Compound & Case & Method & Remark & Result \\
\hline
α-cristobalite SiO2(101) with 4.9 single silanols per nm² & etch step (*O)3Si(OH) + HI(g) → (*O)3SiI + H2O(g) (HI replacing OH), 1.63 nm² cell & ωB97M-V//r2SCAN+rVV10 & r2SCAN+rVV10 missed its lab check on barriers & activation barrier (from the adsorbed state) 0.93 eV; transition-state energy (relative to the separated reactants) 0.73 eV; reverse barrier (from the adsorbed products) 0.81 eV \\
mono-F-terminated Si(100)-(2×1) (one F bonded to each dimer atom) & etch step (*Si)2(*SiF)Si• + SF6(g) → (*Si)2(*SiF)SiF + SF5(g) (the dangling bond taking F from SF6), 1.18 nm² cell & RPBE//r2SCAN+rVV10 & r2SCAN+rVV10 missed its lab check on barriers; semilocal DFT tends to lower or remove radicals' barriers & activation barrier (from the adsorbed state) 0.13 eV; transition-state energy (relative to the separated reactants) 0.36 eV; overall barrier (largest rise from any state to a later one, desorption included) 0.36 eV \\
H-covered Ge(111) & reaction GeH3(g) + H* → GeH4(g) (abstraction by a radical) at a surface Ge atom, 1.25 nm² cell & HSE06-D3(BJ)//r2SCAN+rVV10 with a ωB97M-V cluster correction & r2SCAN+rVV10 missed its lab check on barriers & activation barrier (from the adsorbed state) 0.33 eV; transition-state energy (relative to the separated reactants) 0.09 eV; reverse barrier (from the adsorbed products) 0.86 eV; overall barrier (largest rise from any state to a later one, desorption included) 0.33 eV \\
hydroxylated HfO$_2$ (monoclinic) ($\bar{1}$11), 2.3 terminal + 2.3 bridging OH/nm^2 & reaction (O)2Hf(NEtMe)2* + H2O → (O)2Hf(NEtMe)(OH)* + HNEtMe (co-reactant's ligand exchange; following O-H* + Hf(NEtMe)4 → O-Hf(NEtMe)3* + HNEtMe and then O-H* + O-Hf(NEtMe)3* → (O)2Hf(NEtMe)2* + HNEtMe; the grafted Hf is bonded to three O of the surface), 1.31 nm² cell & ωB97M-V//r2SCAN+rVV10 & r2SCAN+rVV10 missed its lab check on barriers & activation barrier (from the adsorbed state) 0.92 eV; transition-state energy (relative to the separated reactants) -0.39 eV; reverse barrier (from the adsorbed products) 0.85 eV; overall barrier (largest rise from any state to a later one, desorption included) 1.54 eV \\